Simulation summary

When cubic Cu₁₅Ge₄ (I-43d, no. 220) is calculated with DFT-PBEsol, the bulk modulus is 153 GPa.

When the (010) surface of TiSnO4 (Cmmm) is calculated with DFT (r2SCAN), the adsorption energy of H on an anion is -0.31 eV.

We ran r²SCAN+rVV10 on cubic Sr₄SnAs₄ (P-43n, no. 218) and found that its formation energy is -1.18 eV/atom.

We ran DFT (r2SCAN) on the (10-1) surface plane of triclinic Sr₃Ga₃N₅ (P-1, no. 2) and found that its surface energy is 0.86 J/m2.

We ran r²SCAN+rVV10, harmonic on tetragonal AuSn₃ (I-42m, no. 121) and found that its lowest optical phonon at Γ (negative if imaginary) by r2SCAN is 25 cm⁻¹, its highest phonon at Γ without the LO shift by r2SCAN is 160 cm⁻¹, its lowest phonon among the waves that double the cell (negative if imaginary) by r2SCAN is -14 cm⁻¹ and its top of the phonon spectrum by r2SCAN is 166 cm⁻¹.

When orthorhombic SmMnO₃ (Pnma, no. 62) is calculated with DFT (r2SCAN), the density is 7.19 g/cm³ and the energy above competing phases is -53 meV/atom.

We ran r²SCAN+rVV10 on monoclinic AuIn₁₆Ge₁₆Te₄₇ (Cm, no. 8) (remark: the magnetic order is undecided) and found that its magnetic moment is 0.01 μB/atom.

When CaBiMg28Cr2O32 (Cm) is calculated with hybrid DFT (HSE06), the volume is 9.9 Å³/atom.

We ran r²SCAN+rVV10 on CsNa6Au2 (R-3m) and found that its volume is 32.6 Å³/atom.

We ran RPA on RPBE's orbitals, for r²SCAN+rVV10's lowest face on LaBi (Fm-3m) and found that its surface energy by the RPA is 0.64 J/m².

When BaSrTa2O7 (Cmcm) is calculated with hybrid DFT (HSE06), the theoretical least direct gap is 4.42 eV.

When CaCd24Be7O32 (Cm) is calculated with hybrid DFT (HSE06), the volume is 13.6 Å³/atom.

We ran DFT (r2SCAN) on the (130) surface plane of orthorhombic TbNi₄Si (Cmmm, no. 65) (non-spin-polarized) and found that its surface energy is 2.09 J/m2.

When tetragonal MgIn₂Te₄ (I-4, no. 82) (atoms: as cut) is calculated with G₀W₀@r²SCAN, the theoretical band gap by G0W0 is 2.36 eV.

When V_{S}⁰ in monoclinic SbAsS₃ (P2₁/c, no. 14) (at the S-rich extreme) is calculated with r²SCAN+rVV10, the formation energy is 1.08 eV.

When Sn5Te6 (R-3m) is calculated with r²SCAN+rVV10, the formation energy is -0.27 eV/atom.

When Hᵢ in rhombohedral MgIn₂N₂ (R-3m, no. 166) is calculated with a hydrogen-like model (on r²SCAN's band mass) (remark: a hydrogen-like estimate), the defect's donor level by DD-RSH-CAM, below the conduction-band bottom is 0.00 eV and the defect's deepest level by DD-RSH-CAM, from the nearer band edge is 0.00 eV.

When the (100) surface plane of orthorhombic La₃InTe₆ (Pnnm, no. 58) is calculated with DFT (r2SCAN), the surface energy is 0.49 J/m2.

We ran DFT (r2SCAN) on Fe11Pt5 (P4/mmm) and found that its formation energy is -0.20 eV/atom.

When Y3RuCu2 (P4/mmm) is calculated with DFT (r2SCAN), the bulk modulus is 86 GPa.

When Ag2MgBr4 (I-42m) is calculated with G0W0 with spin-orbit coupling, the theoretical band gap is 4.24 eV.

We ran DFT (r2SCAN) on rhombohedral Fe₄RhAl₂ (R-3m, no. 166) and found that its formation energy is -0.36 eV/atom.

We ran r²SCAN+U with independent particles and HSE06's gap, where absorption reaches 1 per μm on tetragonal Cs₂MnF₄ (I4/mmm, no. 139) (gap: HSE06, wavelength: 589, thickness: 500) (remark: by direct transitions alone, 1.16 eV above the indirect gap) and found that its photon energy at which absorption reaches 1 per μm is 6.35 eV.

When triclinic CuB₁₁S₁₂O₅₄ (P1, no. 1) is calculated with hybrid DFT (HSE06), the theoretical band gap is 1.88 eV.